DFT results

When Ti3Pd5 (space group P4/mmm, tetragonal) is calculated with DFT-r2SCAN, the lattice constant a is 3.275 Å, the lattice constant c is 11.45 Å, the density is 9.135 g/cm³, the mean distance to the nearest neighbour is 2.659 Å, the shortest distance from Ti to its first shell of neighbours is 2.608 Å and the longest distance from Ti to its first shell of neighbours is 3.275 Å. When it is measured, a = 3.263, c = 11.436 Å (tetragonal tP8). We ran DFT-r2SCAN on BaSrY2O5 (space group P-1, triclinic) (under biaxial strain of +0.75% in the (001) plane) and found that its lattice constant a is 6.520 Å, its lattice constant b is 6.573 Å, its lattice constant c is 8.171 Å, its density is 5.294 g/cm³, its mean distance to the nearest neighbour is 2.324 Å and its shortest distance from Y to its first shell of neighbours is 2.207 Å.